Calculations on the gas-phase ligand exchange Ni(acac)2 + SiH3N(CH3)2 → Ni(N(CH3)2)(acac) + SiH3OC(CH3)(CHC(CH3)(O)) (acac: acetylacetonate) with transition-state theory with Eckart tunneling on r2SCAN-D4//ωB97X-D3(BJ) (remark: not checked against measurements; a ground state's spin is unsure; a far lower saddle may exist) yield a log₁₀ of the second-order rate constant (cm³ molecule⁻¹ s⁻¹) in the infinite-pressure limit at 100 °C of -24.7, a log₁₀ of the second-order rate constant (cm³ molecule⁻¹ s⁻¹) in the infinite-pressure limit at 200 °C of -23.1, a log₁₀ of the second-order rate constant (cm³ molecule⁻¹ s⁻¹) in the infinite-pressure limit at 300 °C of -22.1 and a log₁₀ of the second-order rate constant (cm³ molecule⁻¹ s⁻¹) in the infinite-pressure limit at 400 °C of -21.3.